Computed values

Q: What does r2SCAN give for Cu diffusion along the Σ3 (111)[1-10] symmetric tilt grain boundary in fcc Ir (remark: this method missed its lab check)?
A: The energy of substitutional Cu relative to the lowest-energy Cu configuration there is 0.00 eV and the energy of the Cu–vacancy complex on Ir sites above the most stable Cu configuration there is 1.40 eV.